DFT results

Mg$_3$Al$_2$N$_4$ (space group C2/c) was studied in DFT-r2SCAN, where its electrons per atom (filled shells, Al 3p) equals 0.9, its band centre from the valence band top (filled shells, Al 3p) equals -3.35 eV, its electrons per atom (filled shells, N 2p) equals 4.8 and its band centre from the valence band top (filled shells, N 2p) equals -2.18 eV.

Rb$_4$IrF$_{10}$ (space group I4/m) was studied in DFT-r2SCAN, where its electrons per atom (filled shells, Rb 4p) equals 6.0, its band centre from the Fermi level (filled shells, Rb 4p) equals -7.60 eV, its electrons per atom (filled shells, Ir 5d) equals 6.1, its band centre from the Fermi level (filled shells, Ir 5d) equals -4.10 eV, its electrons per atom (filled shells, F 2p) equals 5.6 and its band centre from the Fermi level (filled shells, F 2p) equals -2.33 eV.

Within DFT-r2SCAN, La$_2$Cu$_3$Al (space group P6$_3$/mmc) is found to have an electrons per atom (filled shells, La 5d) of 2.5, a band centre from the Fermi level (filled shells, La 5d) of -2.08 eV, an electrons per atom (filled shells, La 4f) of 0.2, a band centre from the Fermi level (filled shells, La 4f) of -1.53 eV, an electrons per atom (filled shells, Cu 3d) of 9.7 and a band centre from the Fermi level (filled shells, Cu 3d) of -3.09 eV.

BiCuTe2 (space group Pnma) was studied in r2SCAN+rVV10, where its electrons per atom (filled shells, Bi 6s) equals 1.9, its band centre from the valence band top (filled shells, Bi 6s) equals -11.28 eV, its electrons per atom (filled shells, Bi 6p) equals 2.7, its electrons per atom (filled shells, Cu 3d) equals 9.8, its band centre from the valence band top (filled shells, Cu 3d) equals -2.47 eV and its electrons per atom (filled shells, Te 5s) equals 1.8.

Within DFT-r2SCAN, Y$_{12}$Al$_7$P (space group I4/mcm) is found to have an electrons per atom (filled shells, Y 4d) of 2.0, a band centre from the Fermi level (filled shells, Y 4d) of -1.57 eV, an electrons per atom (filled shells, Al 3p) of 2.5, a band centre from the Fermi level (filled shells, Al 3p) of -1.46 eV, an electrons per atom (filled shells, P 3p) of 3.9 and a band centre from the Fermi level (filled shells, P 3p) of -3.27 eV.

Bi2MoO6 (space group Cmce) was studied in DFT-r2SCAN, where its electrons per atom (filled shells, O 2p) equals 4.9 and its band centre from the valence band top (filled shells, O 2p) equals -2.46 eV.

CsTcH$_2$Br$_8$ (space group P$\bar{1}$) was studied in r2SCAN+rVV10, where its electrons per atom (filled shells, Br 4p) equals 5.3 and its band centre from the valence band top (filled shells, Br 4p) equals -1.92 eV.

Within DFT-r2SCAN, Cs$_2$CdZn$_2$O$_4$ (space group C2/m) is found to have an electrons per atom (filled shells, Cs 5p) of 5.9, a band centre from the valence band top (filled shells, Cs 5p) of -8.26 eV, an electrons per atom (filled shells, Cd 4d) of 9.9, a band centre from the valence band top (filled shells, Cd 4d) of -7.18 eV, an electrons per atom (filled shells, Zn 3d) of 9.9 and a band centre from the valence band top (filled shells, Zn 3d) of -5.13 eV.

Within r2SCAN+U, NaInUCl6 (space group P-31c) is found to have an electrons per atom (filled shells, In 5s) of 1.9, a band centre from the valence band top (filled shells, In 5s) of -2.05 eV, an electrons per atom (filled shells, In 5p) of 0.6, an electrons per atom (filled shells, U 6d) of 2.1, an electrons per atom (filled shells, U 5f) of 2.7 and a band centre from the valence band top (filled shells, U 5f) of -1.14 eV.

C$_5$H$_3$BrO$_2$ (space group Pna2$_1$) was studied in r2SCAN+rVV10, where its electrons per atom (filled shells, Br 4p) equals 5.0 and its band centre from the valence band top (filled shells, Br 4p) equals -2.54 eV.

Within r2SCAN+U, CsUNpO$_6$ (space group Imma) is found to have an electrons per atom (filled shells, Cs 5p) of 6.0, a band centre from the valence band top (filled shells, Cs 5p) of -7.67 eV, an electrons per atom (filled shells, U 6d) of 1.7, a band centre from the valence band top (filled shells, U 6d) of -3.99 eV, an electrons per atom (filled shells, U 5f) of 2.4 and a band centre from the valence band top (filled shells, U 5f) of -2.71 eV.

Y$_2$Fe$_3$ (space group Cmce) was studied in DFT-r2SCAN, where its electrons per atom (filled shells, Y 4d) equals 2.3, its band centre from the Fermi level (filled shells, Y 4d) equals -1.77 eV, its electrons per atom (filled shells, Fe 3d) equals 6.8 and its band centre from the Fermi level (filled shells, Fe 3d) equals -2.20 eV.